bulk LiF (Fm-3m), etch reaction LiF(s) + C2H6(g) → Li(C2H5)(g) + HF(g) / RPBE//r2SCAN+rVV10 (remark: only r2SCAN+rVV10 has a lab check's verdict) / ΔE_overall per atom removed 5.08 eV
HfF4 in the amorphous phase, reaction Hf* + 4 F* + 4 SiI4(g) → Hf vacancy + HfI4(g) + 4 SiFI3(g) at a top Hf atom (originally bonded to 6 F), lateral cell area of 1.39 nm² / ωB97M-V//r2SCAN+rVV10 (remark: r2SCAN+rVV10 missed its lab check on which materials etch; one site of one small amorphous model) / ΔE_overall per atom removed 2.12 eV
bare bixbyite In2O3(111), reaction In* + 3 HCl(g) + PEt3(g) → In vacancy holding 3 H + InCl3(PEt3)(g) at a top In atom (originally bonded to 5 O), 1.78 nm² cell / HSE06-D3(BJ)//r2SCAN+rVV10 (remark: not checked against measurements; the last uptake includes an O atom's return to its site) / ΔE_overall per atom removed -3.22 eV
Mo(110) with an adatom, reaction Mo* + 3 CO(g) → Mo(CO)3(g) at the added Mo atom (originally bonded to 4 Mo), lateral cell area of 1.75 nm² / r2SCAN+rVV10 (remark: not checked against measurements) / ΔE_overall per atom removed -0.72 eV